First-principles data

At the r²SCAN level, the LaAlO3 (110) surface [Imma, No. 74] (top layer a half layer of LaO3, then Al) shows a surface energy per unit area of 1.81 J m⁻².